PBEsol ΔSCF on HSE06 geometries predicts that a Si atom (bonded to 1 F at 1.59 Å, 2 O at 1.60 to 1.61 Å and 1 Si at 2.32 Å; bonded to the added F; 1.3 Å into the amorphous SiO2 from the interface) at a Si dangling bond (backed by two O and one Si) with added F (charge 0; 1.7 Å into the amorphous SiO2 from the interface) in a stack of SiO₂/Si(110) stack (remark: atoms' shifts narrowly missed their lab check; one small model of the interface; the frozen core made Si's shifts 12% too large in test molecules; includes this model's interface dipole) has a ΔE_B(Si 2p) referenced to the mean E_B inside the Si without the defect of 2.51 eV, a silicon 2p chemical shift excluding final-state screening, referred to the average photoemission line inside the Si without the defect of 1.13 eV and a final-state relaxation part of the Si 2p chemical shift vs. the average line inside defect-free silicon of 1.38 eV.
r2SCAN ΔSCF on HSE06 geometries gives a Si atom (bonded to 3 N at 1.60 to 1.68 Å; 2.1 Å from the defect's centre; 6.6 Å into the amorphous Si3N4 from the interface) at an N vacancy (charge 0; spin moment 1 μB; 6.2 Å into the amorphous Si3N4 from the interface) in a stack of SiO2 on Si3N4 (remark: atoms' shifts narrowly missed their lab check; one small model of the interface; the mean of any spin-split line; the frozen core made Si's shifts 12% too large in test molecules) a core-level shift (CLS) of Si 2p from its mean binding energy inside the pristine (defect-free) amorphous Si₃N₄ of -0.23 eV.
PBEsol ΔSCF on HSE06 geometries gives a Si atom (bonded to 3 O at 1.62 to 1.63 Å and 1 Si at 2.55 Å; 1.3 Å from the defect's centre; 5.3 Å into the amorphous SiO2 from the other interface) at an O vacancy (charge 0; 5.5 Å into the amorphous SiO2 from the interface) in a stack of SiO₂/Si₀.₇₅Ge₀.₂₅(110) system with the in-plane lattice parameter fixed to that of Si (remark: atoms' shifts narrowly missed their lab check; one small model of the interface; a final state kept from drawing electrons into an empty level; the frozen core made Si's shifts 12% too large in test molecules; includes this model's interface dipole) a Si 2p binding energy shift referenced to the average in the interior of defect-free Si₀.₇₅Ge₀.₂₅ of 3.28 eV, a Si 2p initial-state shift with respect to the average binding energy in the interior of the Si₀.₇₅Ge₀.₂₅ without the defect of 1.44 eV and a final-state contribution to the Si 2p binding-energy shift relative to the mean line inside defect-free Si₀.₇₅Ge₀.₂₅ of 1.84 eV.
PBEsol ΔSCF on HSE06 geometries gives a Si atom (bonded to 3 Si at 2.35 to 2.39 Å; 2.1 Å from the defect's centre; 0.7 Å into the Si0.5Ge0.5 from the interface) at a Si vacancy (charge -1; spin moment 1 μB; 2.1 Å into the Si0.5Ge0.5 from the interface) in a stack of coherently strained Si₀.₅Ge₀.₅ on (001) silicon (remark: atoms' shifts narrowly missed their lab check; one small model of the interface; the mean of any spin-split line; includes a move of the unpaired electrons, which photoemission may not show; the frozen core made Si's shifts 12% too large in test molecules) a ΔE_B(Si 2p) relative to the same atom in the defect-free system of -0.71 eV.
r2SCAN ΔSCF on HSE06 geometries predicts that a Si atom (bonded to 2 O at 1.64 to 1.67 Å, 1 N at 1.73 Å and 1 Si at 2.42 Å; 1.5 Å from the defect's centre; 1.5 Å into the amorphous Si4O5N2 from the interface) at an N vacancy (charge 0; spin moment 1 μB; 0.4 Å into the amorphous Si4O5N2 from the interface) in a stack of Si4O5N2 on Si(001) (remark: atoms' shifts narrowly missed their lab check; one small model of the interface; the mean of any spin-split line; the frozen core made Si's shifts 12% too large in test molecules) has a ΔE_B(Si 2p) relative to the same atom in the defect-free system of -0.53 eV.